* amorphous oxide with a metal composition of In:Ga:Zn = 4:1:1, O atom (bonded to 3 In; 2.54 Å from the defect) at an O vacancy holding one H (charge -1; as H on metal; the missing O was bonded to 2 In and 2 Ga; nearest metals Ga at 1.8 Å, Ga at 2.2 Å, In at 2.3 Å, In at 2.3 Å and Ga at 3.4 Å): HSE06 on r2SCAN geometries (remark: such values missed their lab check; a learned potential made the glass; the structure isn't a minimum in HSE06; it may ionize in a larger cell; metals trap two of the electrons, and in HSE06 such forms are almost never as stable as charge +1) ¹⁷O C_Q 5.07 MHz
* bare ruthenium(0001), reaction Ru(chd)(CO)3 → C9H7O3Ru* + H* (by C-H scission; Ru(chd)(CO)3 = tricarbonyl(1,3-cyclohexadiene)ruthenium) at a full inhibitor layer of butanal (bound by butanal → C4H7O* + ½ H2; 3.8 per nm²), supercell area 1.57 nm², p$_{gas}$ = 10 Pa: transition-state theory on optB88-vdW//r2SCAN+rVV10 (remark: not checked against measurements; the inhibitors move aside, over an unknown barrier; with estimated vibrations) log10(k/s⁻¹) from the adsorbed state at 250 °C -0.2
* a-Al$_2$O$_3$/a-In$_3$GaZn$_2$O$_8$ interface with a nearby oxygen vacancy, 0.6 Å into the amorphous In3GaZn2O8 from interface 2, total charge 0, reaction: the O vacancy + H2 → 2 H on its cations: r2SCAN+rVV10 (remark: one path at one site in one model; the products have a lower arrangement; not checked against measurements) final-state energy, E$_{FS}$, with the bare neutral site and H$_2$ in the gas phase as the energy zero -0.04 eV
* vanadium trialuminide (I4/mmm), V randomly substituted for Al, D022 structure, 6.2 per 100 lattice sites, or 8% of the Al sites, begun with parallel moments: LDA on PBEsol geometries DOS at E$_F$ 0.45 states/(eV atom)